Computed values

| Crystal | Space group | System | Theory | Remark | Result |
|---|---|---|---|---|---|
| tetragonal NbSr2O4 | I4/mmm | (100) facet, slab thickness = 10.0 Å | DFT-PBEsol | - | surface energy 1.0 J/m² |
| tetragonal Ag5MgSr | I-4m2 | (100) facet, slab thickness = 10.8 Å | r²SCAN+SOC | doubtful: it includes the strain energy of another functional's geometry | surface energy 0.9 J/m² |
| L12 Rh3Nb | - | - | SCAN+rVV10 | - | density of states within about 0.4 eV of the Fermi level 0.541 states/eV per atom |
| C14 Zn2Ti | - | gallium substitutional on zinc (12-fold site), 1 in every 24 substituted | DFT-HSE06 | doubtful | net spin moment of the cell 17.95 μB |
| tetragonal YCa3 | P4/nmm | (001) facet, slab thickness = 21.5 Å | DFT-r2SCAN | - | work function 2.8 eV |
| monoclinic In4Se3S2 | C2/m | antimony substitutional on selenium (5-fold site), 16.7% Sb-doped | DFT-HSE06 | - | density of states within about 0.4 eV of the Fermi level 0.195 states/eV per atom |
| monoclinic Ni2Pd2TiHf2As4 | Pm | - | HSEsol | - | calculated band gap 0.0 eV |
| tetragonal Al2GeSe | I-42d | (110) facet, slab thickness = 8.1 Å | DFT-r2SCAN | - | electron affinity 4.1 eV |
| orthorhombic CuSbSnS4 | Imma | lead substitutional on antimony, 1 in every 4 substituted | DFT-HSE06 | - | density of states within about 0.4 eV of the Fermi level 0.176 states/eV per atom |
| monoclinic Cs2NH5 | Cm | (010) facet, slab thickness = 4.4 Å | DFT-PBEsol | - | ionization potential 3.2 eV |
| filled skutterudite Fe4NdP12 | - | neutral carbon interstitial, relative to the pure elements, supercell of 34 atoms | SevenNet-l3i5 (machine-learned potential) | - | formation energy 2.8 eV |
| Zn2Mg2Ca3 | - | (100) surface slab, slab thickness of about 11 Å, indexed in the ordered cell, Mg atoms nearest the surface replaced with Cd | DFT-PBEsol | - | mean distance to the nearest neighbour 2.828 Å; height between the outermost atoms 8.631 Å; distance from a replaced site to the nearest atom of the rest of the film 2.744 Å |